* clean InP(110), N atom (in C6H18HfN3; bonded to 2 C and Hf; one of 2 alike) of the adsorbed product of the step Hf(NMe2)4 → Hf(NMe2)3* + NMe2*, surface coverage 0.68 nm⁻²: PBEsol ΔSCF on r²SCAN+rVV10 geometries (remark: not checked against measurements; the product may have lower forms) N 1s binding energy minus that of N bonded to 2 C and one Hf in Hf(NMe2)4 gas 0.24 eV
* CH2CHCCH2O on Ru(10-11): rev-vdW-DF2 (remark: this method missed its lab check) ΔE_form with CH4, H2O and H2 gases as the energy reference 2.32 eV
* reaction H2O* + O* → 2 OH* on Ni-terminated δ-Ni2Si(100) (axes b < a < c): rev-vdW-DF2 (remark: not checked against measurements) ΔE_rxn (species adsorbed separately) -0.39 eV
* the gas-phase reaction Zr(OH)3 → Zr(OH)2 + OH: PBE0-D3(BJ) R(Zr-O_LG) in the reactant, LG = leaving group 1.923 Å, sum of Wiberg-Mayer bond orders to the leaving ligand 1.01, relaxed force constant of the cleaved bond, before cleavage 387 N/m, QTAIM charge of the leaving ligand in the reactant -0.70 e, ΔE_elec for dissociation into unrelaxed fragments 566 kJ mol⁻¹
* a-In–Ga–Zn–O with cation ratio In:Ga:Zn = 5:1:3, O atom (bonded to 2 In and 1 Zn; to 2 In and 2 Zn without the defect; 1.77 Å from the defect) at interstitial H (charge -1; as a hydroxyl; nearest metals Zn at 2.6 Å, In at 2.8 Å, In at 2.9 Å, In at 3.1 Å and In at 3.1 Å): r²SCAN (remark: not checked against measurements; a learned potential made the glass; metals trap two of the electrons, and in HSE06 such forms are almost never as stable as charge +1; includes a lasting rearrangement of the glass; without the cell's charged background, about 0.2 eV higher per unit of positive charge; with the core hole its sign may differ) O 1s BE shift (initial state only) vs. mean O BE of the defect-free film -0.33 eV, initial-state ΔBE(O 1s) vs. the same atom without the defect -0.20 eV
* amorphous SiO2, reaction Si-O + HCl → Si-Cl + H-O of one molecule with one Si-O bond, at one 1.62 Å bond picked for a low transition state, with the attacked Si bonded to 4 O, and the leaving O to 2 Si at an angle of 128° to the bond: transition-state theory on r²SCAN+rVV10 (remark: not checked against measurements; a learned potential made the glass; may be several orders of magnitude too high; the highest of 2 saddles; rough, as the saddle's unstable mode wasn't resolved; a higher saddle may lie on the way; no tunnelling or back reaction) log10 of the rate constant in s⁻¹ from the pre-reaction complex at 25 °C -7.7, common logarithm of the rate per bond in s⁻¹ at sorption equilibrium with 1 bar of gas at 25 °C -8.7
* surface reaction CH2NH2* → CH2NH* + H* on the Si-terminated MnP-type RhSi(011) surface (axes b < a < c): RPBE//rev-vdW-DF2 forward barrier Ea,fwd, referenced to the adsorbed reactant 0.93 eV
* cubic Laves phase ZrMo2: PBEsol + Boltzmann transport (remark: the same calculation in r2SCAN missed its lab check) phonon-limited electrical resistivity at 295 K 12.5 μΩ-cm, phonon-limited electrical resistivity at 373 K 16.2 μΩ-cm, phonon-limited electrical resistivity at 673 K 30.4 μΩ-cm
* reaction Cu(P(CH3)3)(acac)* → Cu(P(CH3)3)* + acac* on Al-terminated θ-CuAl2(001), acac: acetylacetonate: harmonic transition-state theory on RPBE//rev-vdW-DF2 (remark: the surface itself rearranges; the barrier may be too low, as DFT didn't follow the whole path) base-10 logarithm of the per-site reverse rate constant in s⁻¹ at 300 °C and unit coverages 4.0
* adsorbed CHCHC on Al-terminated RuAl(100): RPBE//rev-vdW-DF2 (remark: the same calculation in rev-vdW-DF2 missed its lab check) energy of formation from CH4(g) and H2(g) 5.03 eV
* the gas-phase dissociation CH2=NH → CH2 + NH, parent molecule: methanimine: CCSD(T)//ωB97X-D3(BJ) (remark: not checked against measurements) BDE at 0 K 6.68 eV
* cyclo[C(CH3)CH2CH2CH2CH] adsorbed on Al/Sc-terminated Al3Sc(111): detailed balance with unit sticking on r²SCAN+rVV10//rev-vdW-DF2 (remark: the same calculation in rev-vdW-DF2 missed its lab check on binding energies) log10 k_des (s⁻¹) at 200 °C 10.0, log10 k_des (s⁻¹) at 300 °C 11.1, log10 k_des (s⁻¹) at 400 °C 11.9
* melt-quenched amorphous InGaZnO4 (quench rate 270 K/ps), Zn atom (bonded to 4 O; 3.31 Å from the defect) at an O vacancy (charge +2; the missing O was bonded to 1 In and 2 Zn; nearest metals Zn at 1.9 Å, Zn at 2.3 Å, In at 2.4 Å, Zn at 3.3 Å and In at 3.3 Å): LAK on r²SCAN geometries (remark: such values missed their lab check; a learned potential made the glass) nuclear quadrupole coupling constant C_Q of ⁶⁷Zn 13.1 MHz
* single gas-phase pair of neutral Tc and Sn atoms, ΔE = E_pair − ΣE_atom, lowest electronic state identified: scalar-relativistic ωB97M-V (remark: not checked against measurements) potential energy of interaction with the atoms 0.35 Å apart 8437.7 eV, potential energy of interaction with the atoms 0.4 Å apart 5789.2 eV, potential energy of interaction with the atoms 0.45 Å apart 4152.2 eV, potential energy of interaction with the atoms 0.5 Å apart 3081.2 eV, potential energy of interaction with the atoms 0.6 Å apart 1767.2 eV, potential energy of interaction with the atoms 0.7 Å apart 1019.3 eV
* hydroxylated m-HfO2(001) at a bridging OH coverage of 7.6 nm⁻², O atom (in C5H7O2; bonded to C, and to Hf of the surface) of reacted acetylacetone (enol) (split into C5H7O2 (on Hf) and H (on O)), surface coverage 0.95 nm⁻²: r²SCAN ΔSCF on r²SCAN+rVV10 geometries (remark: not checked against measurements; other products may be lower) O 1s BE shift (ref. C-bonded O in Hacac gas) -0.80 eV, initial-state part of the O 1s shift (relative to O bonded to C in gaseous Hacac) 0.51 eV, final-state (screening) part of the O 1s shift (relative to O bonded to C in gaseous Hacac) -1.31 eV
* gas-phase reaction GaEtCl2 → GaHCl2 + C2H4: transition-state theory on ωB97M(2)//PBE0-D3(BJ) (remark: not checked against measurements) log10(k∞/s⁻¹) at 200 °C -9.9, log10(k∞/s⁻¹) at 300 °C -5.9, log10(k∞/s⁻¹) at 400 °C -3.1